Pb3GeSi14C2 in Pm / HSE06 hybrid DFT (remark: doubtful: it includes the strain energy of another functional's geometry) / ΔH_mix relative to Ge2Si7C (R3m) and Pb2Si7C (R3m) 28.78 meV/atom
PbGe3Si14C2 in Pm / DFT (PBEsol) / ΔH_mix relative to Ge2Si7C (R3m) and Pb2Si7C (R3m) 35.49 meV/atom